Crystal  Space group  Case  Method  Remark  Result
(11-20) MgLa2SnO6 surface  R-3, no. 148  film 5.7 angstroms in thickness  hybrid DFT (HSE06)  -  electron affinity χ 2.3 eV
Na2AgAsS4  I-4, no. 82  neutral S-on-Ag antisite defect, 32-atom supercell, referenced to the pure elements  DFT (r2SCAN)  -  defect formation energy 1.4 eV
Ba2LaNbO6  C2/m  S substituting for O (5-fold site), 1 in 24  DFT (r2SCAN)  -  ΔE_sub 2.9 eV
(101) Sc3Cu2 surface  P4/mmm, no. 123  film 12.6 angstroms in thickness  DFT (r2SCAN)  -  average nearest-neighbor distance 2.765 Å; film thickness (nucleus to nucleus) 11.73 Å; smallest interatomic separation 2.618 Å
CaRhAl11  P-1, no. 2  neutral C in an interstitial position, 26-atom supercell, referenced to the pure elements  PET-MAD-S 1.6 (machine-learned potential)  -  defect formation energy 0.4 eV
Sn3GeO5  P2_1, no. 4  neutral Sn vacancy (site 2 of 3), 36-atom supercell, referenced to the pure elements  AM05  doubtful: it includes the strain energy of another functional's geometry  defect formation energy 2.1 eV
chalcopyrite-type CuPN2  -  Rh-for-P substitution, doped with 6.25% rhodium  DSH  -  computed ε(lowest unoccupied) − ε(highest occupied) 2.291 eV
Y2Se3  R-3c, no. 167  -  TASK  -  CBM effective mass 0.87 m₀
Cu6Zn5Ge  P2/m, no. 10  neutral N in an interstitial position, 24-atom supercell, referenced to the pure elements  DFT-LDA  doubtful: it includes the strain energy of another functional's geometry  defect formation energy 1.3 eV
Rb2KAt3  P-3m1, no. 164  neutral K vacancy, 24 atoms per supercell  DFT (r2SCAN)  -  average nearest-neighbor outward relaxation at the defect site 0.078 Å; maximum displacement of a host atom from its unrelaxed position 0.087 Å
Rb2VF2Cl4  C2/m  -  PBEsol+SOC  -  total magnetic moment per atom 0.1 μB/atom
NbNi3Se4  P-43m, no. 215  -  r²SCAN+rVV10  -  maximum spin magnetic moment on a single atom 0.801 Bohr magnetons